Simulation summary

Within a photovoltaic cell's simulation (drift-diffusion, with HSE06's gap and AMSET on r2SCAN's bands), SbI2Cl in P1 is found to have a power conversion efficiency under 405 nm laser illumination of 61.2 %, a fill factor under 405 nm laser illumination of 88 %, an I_sc per watt of incident laser power at 405 nm of 326 mA/W and an open-circuit voltage under 405 nm laser illumination of 2.12 V. TlPb2O2I in P21/m (light: 405, lifetime: 1, gap: HSE06, bands: semilocal) was studied in a photovoltaic cell's simulation (drift-diffusion, with HSE06's gap and AMSET on r2SCAN's bands), where its power conversion efficiency under 405 nm laser illumination equals 43.3 %, its open-circuit voltage under 405 nm laser illumination equals 2.10 V, its I_sc per watt of incident laser power at 405 nm equals 263 mA/W and its fill factor under 405 nm laser illumination equals 78 %. TlPbOI in C2/m (light: 405, lifetime: 1, gap: HSE06, bands: semilocal) was studied in a photovoltaic cell's simulation (drift-diffusion, with HSE06's gap and AMSET on r2SCAN's bands), where its power conversion efficiency under 405 nm laser illumination equals 48.7 %, its open-circuit voltage under 405 nm laser illumination equals 2.00 V, its I_sc per watt of incident laser power at 405 nm equals 293 mA/W and its fill factor under 405 nm laser illumination equals 83 %.